Calculations on the reaction GaMe3 → GaMe2* + Me* (GaMe3 = trimethylgallium) at a full inhibitor layer of (dimethylamino)trimethylsilane (bound by SiMe3(NMe2) → SiC5H14N* + ½ H2; 2.0 per nm²), less one molecule per cell, on Mo(110) (clean surface) (1.54 nm² cell) with optB88-vdW//r²SCAN+rVV10 (remark: not checked against measurements) yield a reaction energy (from the separated reactants to the adsorbed products) of -2.56 eV.
Calculations on the reaction [C2H3O2]* + MoCl5 → Cl* + [C2H3O2]MoCl4* at a full inhibitor layer of acetic acid (bound by AcOH → C2H3O2* + ½ H2; 7.6 per nm²), less one molecule per cell, on bare Ru(0001) (1.57 nm² cell) with r²SCAN+rVV10 (remark: not checked against measurements) yield a reaction energy (from the separated reactants to the adsorbed products) of -2.53 eV.
With r²SCAN+rVV10//rev-vdW-DF2, we obtain for CHC(CH)N* dissociation to CHCCH* + N* over Si-precovered, Si-terminated CoSi2(111) (16.1 adatoms/nm²) (1.12 nm² cell) (remark: not checked against measurements; the surface itself rearranges; the products may have a lower form, or attract) a reaction energy (each species adsorbed separately) of -0.28 eV.
With rev-vdW-DF2//r²SCAN+rVV10, we obtain for the reaction HfCl4 → HfCl3* + Cl* at a full inhibitor layer of ethanol (bound by EtOH → C2H5O* + ½ H2; 6.7 per nm²) on bare W(110) (1.48 nm² cell) (remark: not checked against measurements; a product has no bond to the surface, and might desorb; includes a rearrangement of the surface; the inhibitors move aside, over an unknown barrier) a reaction energy (from the separated reactants to the adsorbed products) of -1.12 eV.
Calculations on CHCH2CCCHCHC* + O* -> CHCHCCCHCHC* + OH* on Ir (211) with rev-vdW-DF2 (remark: not checked against measurements) yield a reaction energy (each species adsorbed separately) of -0.03 eV.
Calculations on CH2C(CH)N* dissociation to CH2CN* + CH* on TaSi2(10-12)-Si with optB88-vdW//rev-vdW-DF2 (remark: not checked against measurements) yield a reaction energy (each species adsorbed separately) of 0.21 eV.
With RPBE//rev-vdW-DF2, we obtain for Me-amd* + HCOOH* → HMe-amd* + HCOO* on the Ni(111) surface (HMe-amd: N,N'-dimethylacetamidine, Me-amd: N,N'-dimethylacetamidinate) (remark: not checked against measurements) a reaction energy (each species adsorbed separately) of -0.05 eV.
Calculations on AlF2I_ad → AlFI_ad + F_ad on Al-terminated γ-TiAl (110) with r²SCAN+rVV10//rev-vdW-DF2 (remark: this method puts whole depositions too far uphill; the slab's lower magnetic state isn't used) yield a reaction energy (each species adsorbed separately) of 0.51 eV.
With optB88-vdW//r²SCAN+rVV10, we obtain for the reaction OH* + PhSH → SPh* + H2O (PhSH = benzenethiol) on amorphous SiO2 with 4.1 OH/nm² (1.45 nm² cell) (remark: not checked against measurements; one patch of a glass that a learned potential made; the slab has a lower form) a reaction energy (from the separated reactants to the adsorbed products) of -0.17 eV, a reaction energy (from the separated reactants to the separated products) of 0.11 eV and a desorption energy of the gaseous product of 0.28 eV.
With r²SCAN+rVV10//rev-vdW-DF2, we obtain for CH3CO* dissociation to CH3C* + O* at the (211) surface of rhodium (remark: not checked against measurements; the slab's lower magnetic state isn't used) a reaction energy (each species adsorbed separately) of -0.24 eV.
With RPBE//rev-vdW-DF2, we obtain for CH3CH(CH3)NCCH3* → CH3C(CH3)NCCH3* + H* on the Al-terminated θ-CuAl2(001) surface (remark: not checked against measurements) a reaction energy (each species adsorbed separately) of 0.37 eV.
With r²SCAN+rVV10//rev-vdW-DF2, we obtain for the elementary step MoNF* → MoF* + N* over Mo/N-terminated β-Mo2N(001) (remark: this method puts whole depositions too far uphill) a reaction energy (each species adsorbed separately) of 0.40 eV.